lithium azide [R-3m], (11-20) surface plane, slab thickness = 6.5 Å | GW (G0W0 from r²SCAN) (remark: doubtful) | calculated band gap 8.33 eV
manganese(II) bromide [P63mc] | DFT (LDA) | maximum local spin moment 4.379 Bohr magnetons; vs lab value: MnBr2 (CdI2 type, P-3m1): ordered moment = 5 μB (for Mn)
Zr3GaN2 [P63/mmc], Zn substituting for Ga, 1 in 6 | hybrid DFT (HSE06) | substitution energy 1.06 eV
Y8GeAs3Te3 [R-3m] | DFT (PBEsol) | DOS near EF (about ±0.4 eV) 0.438 states/eV per atom
Ba2Zr3O8 [C2/m] | DFT (r2SCAN) | effective mass of electrons 1.37 mₑ
ScIr2Ga7 [Fmmm], Hg substituting for Ga (4-fold site), 1 in 21 | DFT (r2SCAN) | lattice parameter a 5.896 Å | lattice parameter b 5.900 Å | lattice parameter c 19.84 Å | average of the 2 shortest interatomic distances from the doping site 2.730 Å | relative change in volume per atom 1.255 %
Al9NiPt5 [P3m1] | HSE12 | DOS near EF (about ±0.4 eV) 0.157 states/eV per atom
MnBiSe3 [P21/m], (010) surface plane, slab thickness = 3.6 Å | DFT (PBEsol) | net spin moment 0.79 μB/atom